{"compound": "silicon (Si)", "system": "Zn_Si–Cr_i, charge -1, spin 5/2, about C3v symmetry, nucleus: Cr with 1 Zn at 2.48 Å and 9 Si at 2.51 to 2.78 Å, part of the defect and with the most spin", "method": "r²SCAN on HSE06 geometries", "remark": "transition-metal guests' couplings missed their lab check; the orbital term is left out, and may be large; in a test radical the isotropic part was over 25% off the all-electron value", "isotropic component of the chromium-53 hyperfine tensor [MHz]": 5.54, "chromium-53 anisotropic hyperfine coupling T (A∥ = a_iso + 2T) [MHz]": 0.19}
{"compound": "ordered Hf0.5Zr0.5O2", "space_group": "Pc, monoclinic", "system": "Cr_Hf defect, polar orthorhombic phase, Hf and Zr in alternate (001) planes, charge 0, spin 1, about C1 symmetry, nucleus: Cr with 6 O at 1.79 to 2.15 Å, part of the defect and with the most spin", "method": "DD-PBE0 on HSE06 geometries", "remark": "transition-metal guests' couplings missed their lab check; the orbital term is left out, and may be large", "isotropic component of the chromium-53 hyperfine tensor [MHz]": 28.5, "chromium-53 anisotropic hyperfine coupling T (A∥ = a_iso + 2T) [MHz]": -11.5}
{"compound": "hexagonal La2O3", "space_group": "P-3m1", "system": "Cr on La's site, charge -1, spin 2, about C1 symmetry, nucleus: Cr with 4 O at 2.00 to 2.11 Å, part of the defect and with the most spin", "method": "PBEsol on HSE06 geometries", "remark": "transition-metal guests' couplings missed their lab check; the orbital term is left out, and may be large", "isotropic component of the chromium-53 hyperfine tensor [MHz]": -3.21, "chromium-53 anisotropic hyperfine coupling T (A∥ = a_iso + 2T) [MHz]": -3.76}